## α-cristobalite SiO2(101) slab bearing 4.9 single silanols (≡Si-OH) per square nanometer of surface, band of the antisymmetric Si-Cl stretch of Cl bonded to Si (2 modes per cell) at the reacting site after the step O-H* + Si(nPr)Cl3 → O-SiCl3* + C3H8, computational cell 1.6 nm² in area
r²SCAN+rVV10 results
remark: the product may have lower forms
mean length of the stretching bonds: 2.024 Å
Cartesian force constant between the bond's two atoms (along the bond): 15.8 eV/Å²

## surface dissociation step C2H2(ad) → 2 CH(ad) on ruthenium(10-15)
RPBE//rev-vdW-DF2 results
activation barrier from the adsorbed reactant: 1.04 eV
energy of the transition state relative to the gas-phase reactant: -1.41 eV

## iridium [#225], freestanding 0.77 nm thick membrane with (100) surface orientation, made, slab of 4 atomic layers, ordered N adlayer (6.7 atoms/nm²) on the top surface, 300 K, transport along [011]
PBEsol on rescaled r²SCAN geometries results
remark: not checked against measurements
ballistic conductance per width (Fermi level shifted by -0.2 eV): 14.0 G₀/nm
ballistic conductance per width (Fermi level shifted by -0.1 eV): 14.0 G₀/nm
ballistic conductance per width (Fermi level shifted by +0.1 eV): 12.0 G₀/nm
ballistic conductance per width (Fermi level shifted by +0.2 eV): 13.4 G₀/nm

## bare Cu2O(111), reaction Cu* + WF6(g) → [1 W in Cu's place, with 5 F adsorbed]* + CuF(g) at a top Cu atom (originally bonded to 1 O), 1.24 nm² cell
rev-vdW-DF2//r²SCAN+rVV10 results
remark: not checked against measurements; another spin state is close in energy; its electronic state is in doubt; the new atom lies far from the old one's site
reaction energy of the conversion: 1.46 eV

## amorphous InGaZnO4 (cooled at 270 K/ps), O atom (bonded to 1 In and 2 Ga; 3.38 Å from the defect) at an O vacancy (charge +2; the missing O was bonded to 3 In and 1 Ga; nearest metals In at 2.2 Å, In at 2.3 Å, Ga at 2.3 Å, In at 2.7 Å and In at 3.4 Å)
LAK on r²SCAN geometries results
remark: such values missed their lab check; a learned potential made the glass; the structure isn't a minimum in HSE06
quadrupole coupling C_Q of ¹⁷O: 5.35 MHz

## pair of neutral Mn and Sr atoms in vacuum, lowest potential curve found, separated-atom asymptote set to zero
scalar-relativistic MP2 results
remark: not checked against measurements; less sure, as one determinant describes the pair poorly; far from CCSD(T), as second order isn't enough
interaction energy (1.8 Å apart): 3.579 eV

## the reaction Ti(CH3)Cl* → TiCl* + CH3* on Si-terminated C49-TiSi2(021) (axes a < c < b)
rev-vdW-DF2 results
remark: this method missed its lab check; the barrier may be too low, as DFT didn't follow the whole path
activation barrier from the adsorbed reactant: 0.10 eV

## GaBaGe [#194], at the r2SCAN equilibrium geometry
DFT-r2SCAN results
mean Fermi velocity: 4.92 ×10⁵ m/s

## the gas-phase dissociative ionization e⁻ + SiCl2(SMe2) → SiCl2⁺ + Me2S + 2 e⁻
r²SCAN-D4//ωB97X-D3(BJ) results
remark: not checked against measurements
thermochemical threshold energy at 0 K: 10.17 eV

## NiSi(010) (clean surface, Pnma indexing, b = shortest axis), C atom (bonded to 3 H and C; one of 4 alike) of intact adsorbed SiH3(NiPr2), 0.89 nm⁻² coverage
RPBE ΔSCF on r²SCAN+rVV10 geometries results
remark: its lab check passed, but had no case like this; the thin slab distorts; the surface is metastable, as it has a lower form
core-level C 1s binding energy (from the Fermi level, calibrated to one measured line): 284.67 eV

## β-Si3N4(0001) (NH2: 6.0 nm⁻², NH: 6.0 nm⁻²), band of the symmetric Si-C stretch of CH3 bonded to Si (mixed with the Si-N stretch of N bonded to two C and Si; one mode per cell) at the reacting site after the step N-H* + SiMe2(NMe2)2 → N-SiMe2(NMe2)* + HNMe2, computational cell 1.5 nm² in area
rev-vdW-DF2 results
remark: such values missed their lab check in r2SCAN+rVV10; the product may have lower forms
harmonic wavenumber: 671 cm-1

## decomposition of surface-bound SiBr(CH3)3 to surface-bound Si(CH3)3 and bromine adatom on Mo(110)
optB88-vdW//rev-vdW-DF2 results
remark: the same calculation in rev-vdW-DF2 missed its lab check
activation barrier from the adsorbed reactant: 0.29 eV
energy of the transition state relative to the gas-phase reactant: -0.59 eV